* copper cadmium tin oxide (Cu2CdSnO4) (space group P-3m1), +1.2% equibiaxial strain in (0001): PET-OMat-S (machine-learned potential) average volume per atom 15 Å^3/atom
* Ge5Si11 (space group Pm): DFT (PBEsol) (remark: doubtful: the gap is so narrow that the bands may be crossed or inverted) theoretical lowest direct bandgap 0.248 eV
* TaNbCN (space group R3m), +2% biaxial strain in the (10-10) plane, other dimensions held: PET-OMat-S (machine-learned potential) E_strain 17.61 meV per atom, average in-plane normal stress (+ tensile, − compressive) 11.85 GPa
* Ag2TaNbO6 (space group R3), +1% biaxial strain in the (0001) plane: rev-vdW-DF2 average volume per atom 12 Å^3/atom
* vanadium tantalum niobium sulfide (VTa2NbS8) (space group Pmmm), -1% equibiaxial strain in (001): r2SCAN meta-GGA average DOS within approximately ±0.4 eV of the Fermi level 0.426 states/eV per atom, electron spin polarization in an energy window around EF 25.54 %, largest single-site spin moment (m_max) 1.540 Bohr magnetons
* lithium silver fluoride (LiAgF2) (space group R-3m), -1% strain applied along the [1-100] axis: RPBE (remark: doubtful) directionally averaged hole effective mass (harmonic mean) 1.323 m_0
* ordered Zn0.5Cd0.5Ga2O4 (space group F-43m), external pressure of 10 GPa: CHGNet 0.3.0 (machine-learned potential) average volume per atom 11 Å^3/atom
* Al4In3P3As4 (space group R3m), +1.6% biaxial strain in (0001), no Poisson relaxation: DFT (PBEsol) electron effective mass m* 0.07 m_0
* TiPbO2Te (space group I4mm), external pressure of 20 GPa: DFT (PBEsol) volumetric strain -15.56 %
* MoOS (space group P4/nmm): DFT (PBE) average DOS within approximately ±0.2 eV of the Fermi level 0.554 states/eV per atom
* TaW2Cr2 (space group I4/mmm): DFT (PBE) ΔEf 0.1 eV/atom
* intermetallic TaW2 (space group Fmmm), ε = +1.5% along [010], all other strain components zero: EAM (force field) E_strain 4.962 meV per atom, uniaxial stress (tension positive) 6.357 GPa